{"formula": "gaseous AsHBr2⁻", "case": "doublet, anion of: dibromoarsine", "xc": "ωB97X-D3(BJ)", "Hirshfeld charge q(As) [e]": 0.01, "Hirshfeld charge q(H) [e]": -0.04, "q_Hirshfeld per Br atom [e]": -0.49, "Hirshfeld spin density on As": 0.84, "Hirshfeld spin density on H": 0.02, "Hirshfeld spin population ρ_spin of each Br": 0.07}
{"formula": "gas-phase dissociative electron attachment e⁻ + RhCp(CO)(CNMe) → RhCp(CO)⁻ + CNMe", "case": "CNMe: methyl isocyanide", "xc": "PBE0-D3(BJ)//ωB97X-D3(BJ)", "remark": "not checked against measurements", "thermochemical threshold at 0 K [eV]": 0.96}
{"formula": "TiN(100) (bare) vs. a-Si₃N₄ (NH₂: 4.3 nm⁻², NH: 4.3 nm⁻²)", "case": "initial uptake of (2,4-dimethylpentadienyl)(ethylcyclopentadienyl)ruthenium after the inhibitor aniline (100 Pa; a layer with a one-molecule gap in each cell wherever it stays), precursor supplied at 10 Pa", "xc": "transition-state theory on rev-vdW-DF2//r2SCAN+rVV10 (no better than guessing on published processes)", "remark": "this method missed its lab check on sticking probabilities; first steps on ideal surfaces, not a film's selectivity; one patch of a glass that a learned potential made; the limits are for a further step that takes 1 s or no time; the slab has a lower form; this approach missed its lab check on selectivity; uptake on Si3N4 may be too low; uptake on TiN(100) is rough", "lower limit of the base-10 logarithm of the rate of uptake on TiN(100) relative to that on Si₃N₄ at 150 °C": -40.1, "log10 of the TiN(100)/Si₃N₄ uptake rate ratio, upper limit, at 150 °C": -32.9}
{"formula": "the gas-phase reaction Al(OiPr)3 + NH3 → Al(NH2)(OiPr)2 + iPrOH", "xc": "transition-state theory on r2SCAN-D4//PBE0-D3(BJ)", "remark": "not checked against measurements; the saddle lies below the separated products; the reactants first form a complex; the barrier from the reactants' complex may be much higher", "log10 k_eff (s⁻¹) per molecule at 100 Pa co-reactant pressure and 200 °C": 4.7, "log10 k_eff (s⁻¹) per molecule at 100 Pa co-reactant pressure and 300 °C": 5.7, "log10 k_eff (s⁻¹) per molecule at 100 Pa co-reactant pressure and 400 °C": 5.6}
{"formula": "amorphous In-Ga oxide (In:Ga = 3:1)", "case": "O atom (bonded to 4 In at 2.12 to 2.28 Å), defect-free, quenched sample 1", "xc": "HSE06 on r2SCAN geometries", "remark": "such values missed their lab check; a learned potential made the glass", "NQCC C_Q for ¹⁷O [MHz]": -2.40}
{"formula": "gaseous Cr(CO)3", "case": "name: tricarbonylchromium", "xc": "binary-encounter-Bethe (BEB) theory on Hartree-Fock orbitals with an ωB97M-V threshold", "remark": "not checked against measurements; Hartree-Fock's electronic state may differ from DFT's; a ground state's spin is unsure", "rate coefficient for ionization by electron impact (Maxwell–Boltzmann distribution, k_BT_e = 2 eV) [m³/s]": 8e-16, "rate coefficient for ionization by electron impact (Maxwell–Boltzmann distribution, k_BT_e = 3 eV) [m³/s]": 3.6e-15, "rate coefficient for ionization by electron impact (Maxwell–Boltzmann distribution, k_BT_e = 5 eV) [m³/s]": 1.6e-14, "rate coefficient for ionization by electron impact (Maxwell–Boltzmann distribution, k_BT_e = 10 eV) [m³/s]": 7.2e-14}
{"formula": "gas-phase dissociative ionization e⁻ + MoMe(CO)2 → MoMe(CO) + CO⁺ + 2 e⁻", "xc": "B2GP-PLYP-D3(BJ)//ωB97X-D3(BJ)", "remark": "not checked against measurements", "thermochemical threshold at 0 K [eV]": 16.10}
{"formula": "vapor-phase elimination of atomic O from ReO₃Br to give ReO₂Br", "xc": "B2GP-PLYP-D3(BJ)//ωB97X-D3(BJ)", "remark": "not checked against measurements", "bond cleavage energy at 0 K [eV]": 6.18}
{"formula": "missing N atom near the interface of a Si₃N₄ film on Si(001)", "case": "a-Si₃N₄ side, 3.7 Å from interface 1, site with 3 Si nearest neighbors", "xc": "HISS", "remark": "one site in one model; the same calculation in HSE06 missed its lab check", "U_eff (q = 0) [eV]": 0.20}
{"formula": "anatase TiO₂", "case": "Na atom occupying a Ti lattice site", "xc": "r2SCAN with HSE06 band edges", "remark": "a charge may not be stable; the host's gap is unsure; the carriers probably lie mostly on the host's atoms", "(+3/+2) thermodynamic transition level above the valence band edge [eV]": 0.77, "(+3/+2) thermodynamic transition level below the conduction band edge [eV]": 2.86, "(+2/+1) thermodynamic transition level above the valence band edge [eV]": 0.95, "(+2/+1) thermodynamic transition level below the conduction band edge [eV]": 2.68, "(+1/0) thermodynamic transition level above the valence band edge [eV]": 1.06, "(+1/0) thermodynamic transition level below the conduction band edge [eV]": 2.57}
{"formula": "Si substituting for Ir at the Σ5 (310)[001] symmetric tilt grain boundary in CsCl-type IrAl", "case": "one solute atom per 0.85 nm²", "xc": "RPBE", "remark": "not checked against measurements; the solute relaxes over 1 Å off that site", "E_seg,min (from a substitutional site in bulk IrAl, negative if bound) [eV]": -2.23}
{"formula": "clean NiAl(110)", "case": "Cl atom (bonded to Al and Ni of the surface) of reacted SiMe2Cl2 (split into C2H6ClSi (on Al and Ni) and Cl (on Al and Ni)), coverage 1.08 × 10¹⁴ cm⁻²", "xc": "PBEsol ΔSCF on r2SCAN+rVV10 geometries", "remark": "its lab check passed, but had no case like this; other products may be lower", "Cl 2p3/2 binding energy (referenced to the Fermi level, calibrated to one measured line) [eV]": 198.62}
{"formula": "Ru", "sg": "Fm-3m, no. 225", "case": "substitutional Co solute on the Ru site at a coherent (111) twin boundary", "xc": "r2SCAN meta-GGA", "remark": "this method missed its lab check", "change in fault energy per 1% of sites, estimated for a dilute random solid solution [mJ/m²]": 0.7}
{"formula": "clean amorphous InGaZnO₄", "case": "N atom (bonded to 2 C and Si, and to Zn of the surface) of intact adsorbed SiH3(NMe2), coverage 0.86 × 10¹⁴ cm⁻²", "xc": "HSE06 ΔSCF on r2SCAN+rVV10 geometries", "remark": "its lab check passed, but had no case like this; one small patch, and a learned potential made the glass; at best metastable, as a reacted form is lower", "N 1s core-electron binding energy (CEBE) from the adsorbate-free substrate's vacuum level on a scale anchored to one measured line [eV]": 404.61}
{"formula": "clean (111) facet of Cu", "case": "reaction MoO2Cl2 → MoO2Cl* + Cl* at a full inhibitor layer of acetylacetone (enol) (bound by Hacac → C5H7O2* + ½ H2; 2.7 per nm²), cell footprint 1.48 nm², gas pressure set to 10 Pa", "xc": "transition-state theory on rev-vdW-DF2//r2SCAN+rVV10", "remark": "not checked against measurements; from a constrained structure, not a true saddle; the inhibitors move aside, over an unknown barrier; the top may be a constrained point on the way into the layer; with estimated vibrations", "log kb (base 10, backward reaction, s⁻¹) at 400 °C": 5.2}
{"formula": "diamond cubic Si", "case": "C–N complex (C_Si–N_Si), most favourable atomic arrangement for each defect charge", "xc": "HSE06 hybrid DFT", "(0/-1) thermodynamic transition level above the valence band edge [eV]": 0.57, "∂(ε(0/-1) − E_VBM)/∂P [meV/GPa]": -15, "pressure derivative of the (0/-1) level depth below the conduction-band minimum [meV/GPa]": -3}
{"formula": "reaction MoHF₂(g) + e⁻ → MoF₂(g) + H⁻(g)", "xc": "PBE0-D3(BJ)//ωB97X-D3(BJ)", "remark": "not checked against measurements", "thermochemical threshold at 0 K [eV]": 2.01}
{"formula": "gaseous SiHBr", "case": "name: bromosilylene", "xc": "CCSD(T)//ωB97X-D3(BJ)", "remark": "not checked against measurements", "vertical electron affinity [eV]": 1.09, "AEA [eV]": 1.29, "vertical detachment energy of the anion [eV]": 1.42}
{"formula": "Si-C bond breaking in the Si(OH)₃-CH₂SiH₃ model cluster for SiC or SiCO (etchant: HF, solvent: water)", "case": "no further explicit waters, etchant at 1 mol/L, associative path", "xc": "ωB97M-V/SMD//B3LYP-D4", "remark": "this method missed its lab check", "gas-phase electronic energy component of the Gibbs free energy of activation at 25 °C [kJ/mol]": 113.6, "continuum solvation component of the Gibbs free energy barrier at 25 °C [kJ/mol]": 4.3, "ZPE contribution to ΔG‡ at 25 °C [kJ/mol]": 3.4, "thermal enthalpy contribution to the Gibbs free energy of activation at 25 °C [kJ/mol]": -5.4, "−TΔS contribution to ΔG‡ at 25 °C [kJ/mol]": 40.3}
{"formula": "adsorbed SiCl₃I on the Si-terminated (011) surface of MnP-type RhSi (axis convention b < a < c)", "xc": "optB88-vdW//rev-vdW-DF2", "remark": "the same calculation in rev-vdW-DF2 missed its lab check on binding energies", "ΔG_ads (harmonic approximation, 200 °C, 10 Pa) [eV]": 0.51, "ΔG_ads (harmonic approximation, 300 °C, 10 Pa) [eV]": 0.77, "ΔG_ads (harmonic approximation, 400 °C, 10 Pa) [eV]": 1.01}
{"formula": "amorphous Si₃N₄ film surface with NH₂ and NH site densities of 4.3 and 4.3 nm⁻², respectively", "case": "1-hexyne adsorbed, A = 1.16 nm² per cell", "xc": "transition-state theory on HSE06-D3(BJ)//r2SCAN+rVV10", "remark": "not checked against measurements; one patch of a glass that a learned potential made; the slab has a lower form", "kB T² d ln k_des/dT for molecular desorption at 250 °C [eV]": 0.77, "log10 of the rate constant for non-dissociative desorption in s⁻¹ at 150 °C": 8.0, "log10 of the rate constant for non-dissociative desorption in s⁻¹ at 250 °C": 9.8, "log10 of the rate constant for non-dissociative desorption in s⁻¹ at 350 °C": 11.0, "log10 of the rate constant for non-dissociative desorption in s⁻¹ at 450 °C": 11.8}
{"formula": "AlCl₃ adsorbate on Rh(211)", "xc": "r2SCAN+rVV10//rev-vdW-DF2", "remark": "the same calculation in rev-vdW-DF2 missed its lab check; some starts fell apart, so it may be short-lived; the slab's lower magnetic state isn't used", "adsorption energy, with more negative values meaning stronger binding [eV]": -3.55, "formation energy (reference species: Al(s), HCl(g), H₂(g)) [eV]": -6.67}
{"formula": "α-cristobalite SiO2(101) with 4.9 single silanols per nm²", "case": "reaction O-Mo(NtBu)2(NMe2)* → O-MoH(NtBu)2* + MeN=CH2 (β-hydride elimination; following O-H* + Mo(NtBu)2(NMe2)2 → O-Mo(NtBu)2(NMe2)* + HNMe2; the grafted Mo is bonded to one O of the surface), 1.63 nm² cell", "xc": "RPBE//r2SCAN+rVV10", "remark": "not checked against measurements", "reaction energy to the separated products [eV]": 1.55, "reaction energy to separated products at the most favorable site found [eV]": 1.52, "reaction energy to the adsorbed products, before desorption [eV]": 1.88, "desorption energy of the gas-phase product [eV]": -0.34}
{"formula": "In-Ga-Zn oxide (amorphous, 3:1:1 metal atomic ratio)", "case": "Ga atom (bonded to 4 O at 1.78 to 1.96 Å), quenched sample no. 3, free of defects", "xc": "HSE06 on r2SCAN geometries", "remark": "such values missed their lab check; a learned potential made the glass", "nuclear quadrupole coupling constant C_Q of ⁷¹Ga [MHz]": 24.9}